PbLi4O4 [Cmcm] by DFT (PBE) (remark: doubtful: it includes the strain energy of another functional's geometry) => energy of formation -1.59 eV/atom
Al12MoNbTi2 [Pmmm], (100) biaxial strain, ε = -1% by DFT (PBEsol) => density of states within about 0.4 eV of the Fermi level 0.309 states/eV per atom, energy relative to the unstrained cell 2.643 meV/atom, mean in-plane stress, positive in tension -2.616 GPa
Sc2CS [P3m1], (0001) biaxial strain, ε = -0.75% by DFT (PBE) => strain normal to the (0001) plane 0.790 %
rhombohedral Bi [R-3m], at 3 GPa by DFT (PBE) => lowest optical phonon at the zone centre (negative if imaginary) 64.82 cm⁻¹
ordered Sn0.5Si0.5C [Pmm2] by DFT (PBEsol) => density of states within about 0.2 eV of the Fermi level 0.341 states/eV per atom, mean Fermi velocity 6.477 10⁵ m/s
ordered Zr0.125Ti0.875Si [Pmmm] by DFT (PBEsol) => density of states within about 0.4 eV of the Fermi level 0.567 states/eV per atom
BaClI [F-43m], at the lattice parameters of SrClI by HSE06@PBE => calculated band gap 5.55 eV
SnSi2CGe2 [Imm2], -1.2% biaxial strain in the (010) plane by DFT (PBE) => density of states within about 0.2 eV of the Fermi level 0.018 states/eV per atom, energy relative to the unstrained cell 3.452 meV/atom, mean in-plane stress, positive in tension -2.328 GPa
wurtzite MgO, ε_biax = +3% in the (11-20) plane, all other strains zero by WC => calculated band gap 3.14 eV; vs lab value: unstrained MgO (rock-salt, Fm-3m): band gap = 7.8 eV (approximate)
ordered W0.5Mo0.5Se1.5Te0.5 [P3m1], (0001) biaxial strain, ε = -1% by PBE+D3(BJ) => strain normal to the (0001) plane 0.406 %
B2 CoAl [Pm-3m] by PET-OMat-S (machine-learned potential) => volume 11.6 Å³/atom
PtNiGeSi [Pmn21], +2.4% biaxial strain in the (100) plane, other dimensions held by DFT (PBE) (remark: doubtful: the k-mesh, or the interpolation on it, may be too coarse) => density of states within about 0.2 eV of the Fermi level 0.334 states/eV per atom